Simulation summary

Compound; Case; Theory; Remark; Result
c-BN; Cr incorporated on the B sublattice (CrB), charge 0, spin 3/2, about C2v symmetry; PBEsol on HSE06 geometries; -; "net spin on all the B atoms 0.26 electrons; net spin on all the Cr atoms 2.48 electrons; net spin on all the N atoms 0.26 electrons"
gaseous BMe2(NEt2); name: (diethylamino)dimethylborane; binary-encounter-Bethe (BEB) theory on G0W0 levels//ωB97X-D3(BJ); not checked against measurements; electron energy at the peak of the ionization cross section 72 eV
oxygen vacancy near the a-La2O3/a-HfO2 interface; 1.3 Å into the amorphous HfO2 from interface 1, at a site bonded to 3 Hf + 1 La; DFT-r2SCAN; "one site in one model; a nearby site is lower; a lower state of another sort isn't counted; includes a wider rearrangement of the stack; the same calculation in HSE06 missed its lab check"; effective correlation energy U (charge 0) 0.72 eV
non-crystalline SrTiO3; reaction Sr-O + NH3 → Sr-NH2 + H-O of one molecule with one Sr-O bond, at one 2.61 Å bond picked for a low product, with the attacked Sr bonded to 8 O, and the leaving O to 1 Ti and 3 Sr at angles of 87°, 104° and 159° to the bond, in the product; r²SCAN+rVV10; "a learned potential made the glass; other bonds change too; the attacked bond doesn't fully break"; "Bader charge of the attacked Sr 1.62 e; Bader charge of the leaving O -1.36 e; Bader charge of the molecule's N -1.43 e; Bader charge of the transferred H 0.56 e"